{"formula": "Mg4NiGa", "sg": "I422", "xc": "GGA-PBEsol", "bulk modulus [GPa]": 61}
{"formula": "monoclinic CoWMo6", "sg": "C2/m", "xc": "GGA-PBEsol", "remark": "not the ground state", "bulk modulus [GPa]": 271}